potassium zinc lanthanum hydride (KZnLaH6) (P3m1) (+4.5% shear, axes [0001] and [1-100]) was studied in PBE0@PBE, where its calculated band gap equals 3.51 eV.

Experimentally, Ga0.5In0.5Sb (alloy, F-43m) at ambient pressure has a band gap of 0.34 eV. indium gallium antimonide (InGaSb2) (P3m1) (at 2 GPa) was studied in LDA, where its calculated band gap equals 0.00 eV.